Computed values

We ran rev-vdW-DF2 on the reaction Co(tmeda)(C2H4)* → Co(C2H4)* + tmeda* on Co(0001) (tmeda: tetramethylethylenediamine) (remark: the barrier may be too low, as DFT didn't follow the whole path) and found that its length of the breaking Co-N bond in the transition state is 3.00 Å, its absolute value of the transition-state imaginary frequency, frozen slab is 53 cm⁻¹, its net Bader charge on the adsorbate in the activated complex is -0.30 e and its change in forward activation energy on including zero-point energy is -0.10 eV.